First-principles data

formula & symmetry & system & theory & result \\
\hline
Ca7SiN6 & Pbcn, No. 60 & wavelength: 355, thickness: 2000, diameter: 50, bias: 3, gap: G0W0, bands: semilocal & a photodiode's simulation (drift-diffusion, with G0W0's gap and AMSET on r2SCAN's bands) & photodetector bandwidth 1.77 GHz; quantum efficiency η at λ = 355 nm 95 %; η × f_3dB 1.68 GHz; photocurrent density at saturation 256.4 A/cm² \\
Ba6HfO8 & Fm-3m & - & PBE0, of the electrons alone, at long wavelengths & birefringence Δn 0.000; refractive index n 1.848 \\